Simulation summary

* amorphous oxide with a metal composition of In:Ga:Zn = 1:2:1, O atom (neighbours Ga at 1.84 Å (which has 3 O), Zn at 1.91 Å (4 O), Zn at 1.92 Å (4 O); 3.19 Å from the defect) at an O vacancy (charge +1; the missing O was bonded to 1 In and 2 Ga; nearest metals Ga at 1.7 Å, In at 2.7 Å, Ga at 2.9 Å, Ga at 3.0 Å and Zn at 3.1 Å): LAK on r2SCAN geometries (remark: a learned potential made the glass; this form is never the stable one in HSE06) net s spin on the atom (in its PAW sphere) 0.005 electrons, net p spin on the atom (in its PAW sphere) 0.052 electrons